DFT results

r2SCAN+rVV10 predicts that Mn(EtCp)2 adsorbed on bare Cu(111) (not dissociated, surface concentration 0.67E14 cm-2) has a shortest nonbonded distance from adsorbate H to surface Cu of 2.49 Å and a largest change in Mn-C bond length on adsorption of 0.011 Å.